First-principles data

1. Ni$_{2}$DyP$_{2}$(100) surface [I4/mmm], film thickness 3.8 Å: PBEsol+DMFT largest local d moment surviving at long times in the paramagnet 0.049 Bohr magnetons, largest equal-time local magnetic moment of any d shell 0.967 Bohr magnetons, quasiparticle mass renormalisation 1.126
2. GaFe$_{6}$ [R$\bar{3}$m]: PBEsol+DMFT largest local d moment surviving at long times in the paramagnet 2.205 Bohr magnetons, largest equal-time local magnetic moment of any d shell 2.554 Bohr magnetons
3. CdRh4Zn2Ge [P4/mmm]: PBEsol+DMFT largest local d moment surviving at long times in the paramagnet 0.053 Bohr magnetons, largest equal-time local magnetic moment of any d shell 1.101 Bohr magnetons, quasiparticle mass renormalisation 1.140
4. K2NiBr5 [I4mm], Te substituting for Br (5-fold site), 1 in 20: PBEsol+DMFT largest local d moment surviving at long times in the paramagnet 1.397 Bohr magnetons, largest equal-time local magnetic moment of any d shell 1.602 Bohr magnetons
5. In$_{3}$CuNi [P3m1], neutral In vacancy defect (next to 3 Cu, 6 In and 2 Ni), 30-atom supercell: PBEsol+DMFT largest local d moment surviving at long times in the paramagnet 0.038 Bohr magnetons, largest equal-time local magnetic moment of any d shell 0.946 Bohr magnetons
6. CuPd$_{6}$As(100) surface [I4/mmm], film thickness 4.0 Å: PBEsol+DMFT largest local d moment surviving at long times in the paramagnet 0.050 Bohr magnetons, largest equal-time local magnetic moment of any d shell 0.702 Bohr magnetons, quasiparticle mass renormalisation 1.057
7. VRhSb [F-43m], neutral Rh vacancy, 24-atom cell: PBEsol+DMFT largest local d moment surviving at long times in the paramagnet 2.286 Bohr magnetons, largest equal-time local magnetic moment of any d shell 2.786 Bohr magnetons
8. AlPt$_{2}$Mn(110) surface [P4/mmm], film thickness 8.0 Å: PBEsol+DMFT (remark: not the ground state) largest local d moment surviving at long times in the paramagnet 4.166 Bohr magnetons, largest equal-time local magnetic moment of any d shell 4.232 Bohr magnetons